Simulation summary

1. MgAcGeBr in R3̄m: vdW-DF2 volume 33 Å³/atom
2. MnNi₃S₄ (manganese nickel sulfide) in P4̄3m: PET-OMat-S (machine-learned potential) bulk modulus 49 GPa
3. CuAgGa₂Br₈ (copper silver gallium bromide) in C2: DFT (r2SCAN) (remark: doubtful) hole mass (harmonic mean over directions) 4.572 m_e
4. cadmium aluminate (CdAl₂O₄) in P4̄2m: AFQMC cohesive energy 5.356 eV/atom
5. iron monoaluminide (FeAl) in Imma, biaxially strained by +3% in the (001) plane: WC net moment 1.0 μB/atom
6. CuIn2PSe2 in I-4m2, at 4 GPa: BLYP+SOC (remark: without LO-TO splitting) top optical phonon 305 cm-1
7. Y3Ru2In in P4/mmm, +1% biaxial strain in the (110) plane: hybrid DFT (HSE06) (remark: without LO-TO splitting) top optical phonon 217 cm-1
8. Pb₄Te₂Br₃Cl in Cm: LDA (VWN) (remark: doubtful: it includes the strain energy of another functional's geometry) energy of mixing from Pb2TeBr2 and Pb2TeCl2 in the R-3m structure 1.117 meV/atom